Computed values

Crystal, Space group, Theory, Mean distance d_avg of the 12 nearest atoms from the Cu site [angstrom]
monoclinic Ag2CuSn, "Pm, monoclinic", PBEsol, 2.855
monoclinic Cu7In3, "C2, monoclinic", PBE, 2.776
monoclinic AgCu2Ir, "C2/m, monoclinic", PBEsol, 2.682
Cu3Al4, C2/m, PBEsol, 2.675
monoclinic Co4CuPdPt2, "P2/m, monoclinic", PBEsol, 2.593